DFT results

formula  space group  case  theory  remark  γ_surf [J/m²]  measured
orthorhombic HfCoSi(001)  Pnma  3.5 Å thin film  GGA-PBEsol  -  2.66  -
YRhIn  P-62m  (10-10) surface, 19.2 Å film  r²SCAN  -  1.33  -
CaGaAl2  Pnma  (001) surface, 11.3 Å film  r2SCAN+rVV10  doubtful: it includes the strain energy of another functional's geometry  1.06  -
monoclinic Ca2Pd2Ga(100)  C2/c  4.8 Å thin film  HSE  doubtful: it includes the strain energy of another functional's geometry  0.86  -
cubic uranium trisilicide (USi3)  Pm-3m  (311) surface, 12.0 Å thin film  HSEsol  doubtful: it includes the strain energy of another functional's geometry  2.05  -
orthorhombic IrPdSi2(010)  Pmc2_1  18.2 Å thin film  GGA-PBEsol  -  2.09  -
rhombohedral gold (Au)  R-3m  (0001) surface, 14.3 Å thin film  GGA-PBEsol  -  0.97  Au (fcc, Fm-3m): mean surface energy 1.4 J/m²
rhombohedral LaIr2PdAl4(10-10)  R-3m  4.9 Å thin film  BLYP  doubtful: it includes the strain energy of another functional's geometry  0.98  -
orthorhombic LaFe2PN(100)  Cmcm  7.5 Å thin film  SevenNet-l3i5 (machine-learned potential)  -  1.18  -
hexagonal MnIr3(11-20)  P-6m2  6.7 Å thin film  r²SCAN  doubtful: it includes the strain energy of another functional's geometry  2.40  -
hexagonal La3Co3Sb(0001)  P6_3/m  6.4 Å thin film  GGA-PBEsol  -  1.06  -
triclinic Au3Ge2(010)  P-1  5.3 Å thin film  HSE  doubtful: it includes the strain energy of another functional's geometry  0.47  -
hexagonal RbCaCO3F(11-20)  P-6m2  10.2 Å thin film  r²SCAN  -  0.48  -
monoclinic Ba2CaB2S6(100)  C2/m  5.0 Å thin film  r²SCAN  -  0.55  -
monoclinic Cu5Ge(100)  C2/m  7.6 Å thin film  r²SCAN  -  1.49  -
monoclinic CsTaSBr4(100)  C2  16.9 Å thin film  SCAN+rVV10  doubtful: it includes the strain energy of another functional's geometry  0.11  -